First-principles data

According to r2SCAN, a (0 0 1) slab of Ba2Ga7Pd in No. 115 has a surface energy of 0.84 J m-2.

According to r²SCANh, RbTaS5 in P21/c has a static k value of 8.4.

According to r2SCAN, MgNi4Zn8 in No. 139 has a bulk modulus of 118 GPa.

At the r2SCAN level, Sr4In2O7 in P21/c shows a bulk modulus of 67 GPa.

According to r²SCAN+U, Mg2MnNb2O8 in No. 15 has a calculated density of 4.68 g/cc and a signed distance to the hull of all other phases (positive above) of 4 meV per atom.

At the r²SCAN with the coupling to phonons level, Au2Si2Y in No. 139 shows a r2SCAN Sommerfeld coefficient of 4.05 mJ/(mol K²).

At the r²SCAN+rVV10, from the optical spectrum level, TaW2 in Fmmm shows a Drude plasma energy ħω_p of 7.13 eV.

At the r2SCAN level, Ag3PS4 in No. 31 shows a shear modulus G of 11 GPa and an E-modulus of 32 GPa.